With HISS, we obtain for KPt2P2 (I4/mmm) a mean atomic volume of 22 Å^3/atom. Calculations on BaPbCdO2Cl2 (Cm) with r2SCAN yield a theoretical density of 5.749 g/cm³, a mean nearest-neighbour (NN) spacing of 2.408 angstrom, a lattice constant a of 12.27 angstrom, a unit-cell parameter b of 4.009 angstrom, a c lattice constant of 7.690 angstrom and a lattice angle β of the conventional cell of 121.3 degrees. With TASK, we obtain for AgCd2BO4 (I-42m) (on the lattice of AgZn2BO4) a calculated bandgap energy of 1.2 eV. With r2SCAN, we obtain for HfZr2Ga3Al6 (Fmmm) an average nearest-neighbor distance around Zr (CN = 12) of 2.918 angstrom. With HSE06, we obtain for Ba2MgP2 (Cmc2_1) a calculated lowest direct band-gap energy E_dir of 1.853 eV. Calculations on RaPdO3 (P63mc) with r²SCAN+D3(BJ) yield an E_f of -1.6 eV/atom. Calculations on Ca2HgZnSe4 (R3m) with PBEsol (remark: doubtful) yield an orientationally averaged electronic relative permittivity εr,∞ of 6.898 and an isotropically averaged refractive index n(λ → ∞) of 2.626. With AM05, we obtain for Sr2SnSe3 (P-3m1) a CBM effective mass of 0.24 m_e. Calculations on CuSiSO2 (Pmc2_1) (under 2 GPa) with HSE06+D3(BJ) (remark: doubtful) yield a mean atomic volume of 13 Å^3/atom. Calculations on Sr4YSc7O16 (Pm) (at 8 GPa) with PBEsol yield a lowest zone-center optical phonon frequency (negative if imaginary) of 98.54 cm-1, an orientationally averaged electronic relative permittivity εr,∞ of 4.581 and an isotropically averaged refractive index n(λ → ∞) of 2.140. Calculations on Cu4MnSe4 (I-42m) (under 4 GPa) with N12 yield a total magnetic moment per atom of 0.3 μ_B/atom. Calculations on Rb2TeO4 (I-42m) with PBEsol yield a lowest zone-center optical phonon frequency (negative if imaginary) of 47.06 cm-1, an orientationally averaged electronic relative permittivity εr,∞ of 2.111, an isotropically averaged refractive index n(λ → ∞) of 1.453 and an optical birefringence (extraordinary minus ordinary) of -0.006. With PET-OMAD-S (machine-learned potential), we obtain for AgAlGe (F-43m) a mean atomic volume of 19 Å^3/atom. With vdW-DF3-opt2, we obtain for Au2Pd (I4/mmm) (remark: doubtful: it includes the strain energy of another functional's geometry) an E_f of -0.1 eV/atom. Calculations on Ta7Pt (I4/mmm) (uniaxial strain ∥ [100]: -1.5%) with r2SCAN yield a lowest zone-center optical phonon frequency (negative if imaginary) of 99.75 cm-1. With MACE-MPA-0 (machine-learned potential), we obtain for Au2ZnGeTe4 (I-42m) (remark: without LO-TO splitting) a highest optical phonon frequency at Γ of 170 cm-1. Calculations on NiFeS2 (P-4m2) with PBEsol+DMFT yield a long-time d-shell moment in the paramagnet (maximum over sites) of 1.438 Bohr magnetons, a largest instantaneous d-shell magnetic moment of 2.280 Bohr magnetons and a quasi-particle mass in units of the bare band mass of 2.365. Calculations on LaIrZn (P-6m2) (uniaxial strain ∥ [1-100]: +2.4%) with PBEsol (remark: doubtful: a reported test of magnetic order or of stability may not show what is said of it) yield a strain energy of 0.064 meV per atom. Calculations on TaNbAsP (Pc) (+1.5% biaxial strain in (010), no Poisson relaxation) with SevenNet-l3i5 (machine-learned potential) (remark: without LO-TO splitting) yield a highest optical phonon frequency at Γ of 338 cm-1. Calculations on LiSr2NSe (P4/mmm) with SevenNet-l3i5 (machine-learned potential) yield a mean atomic volume of 22 Å^3/atom. Calculations on La3LuS4F4 (Imm2) with HSE06 yield a calculated bandgap energy of 3.0 eV. Calculations on CsNaWCl6 (P312) with PBEsol yield a calculated bandgap energy of 0.0 eV. With r2SCAN, we obtain for Nb2Ru2CN (Pm) a ⟨dNN⟩ (Nb site, 3-fold coordination) of 2.140 angstrom. Calculations on Ga2Sb (P6_3/mmc) (uniaxial strain ∥ [0001]: -1.2%) with r2SCAN (remark: doubtful) yield a lowest zone-center optical phonon frequency (negative if imaginary) of -53.81 cm-1.